First-principles data

With PBE0-D3(BJ) on r²SCAN+rVV10 geometries, we obtain for the reaction Zn-O + HBr → Zn-Br + H-O of one molecule with one Zn-O bond in glassy InGaZnO$_4$ (local environment of one typical 2.01 Å bond: 4 O around the attacked Zn, 2 Zn and 2 In around the departing O, with angles of 107°, 118° and 127° to the bond at the latter) (remark: a learned potential made the glass) a computed gap of the cell at Γ (before the molecule comes) of 3.42 eV.

Calculations on the reaction Si-O + CH3OH → Si-OCH3 + H-O of one molecule with one Si-O bond in glassy La$_2$Si$_2$O$_7$ (scission of one typical 1.64 Å bond, first shell of attacked Si: 4 O, of departing O: 1 Si + 2 La, O-centered angles involving this bond 95° and 118°) with PBE0-D3(BJ) on r²SCAN+rVV10 geometries (remark: a learned potential made the glass) yield a computed gap of the cell at Γ (before the molecule comes) of 6.96 eV.

Calculations on the reaction Si-H + H2S → Si-SH + H2 of one molecule with one Si-H bond in hydrogenated amorphous silicon carbide (a-SiC:H, 42 at.% H, Si$_{40}$C$_{44}$H$_{60}$ cell) (one site selected for low TS energy, d(Si–H) = 1.5 Å, attacked Si with 1 H and 3 C neighbors, leaving H with 1 Si) with PBE0-D3(BJ) on r²SCAN+rVV10 geometries (remark: the glass is a bond-switching model) yield a computed gap of the cell at Γ (before the molecule comes) of 4.32 eV, a computed gap of the cell at Γ (with the molecule beside it, before it reacts) of 4.34 eV, a computed gap of the cell at Γ (at the transition state) of 4.22 eV and a computed gap of the cell at Γ (in the product) of 4.34 eV.